orthorhombic BeCu2Br2Cl2 (space group Fmm2)
functional: r²SCAN+D4
remark: doubtful: it includes the strain energy of another functional's geometry
ΔH_mix relative to BeCu2Cl4 (I-42m) and BeCu2Br4 (I-42m): 2.252 meV per atom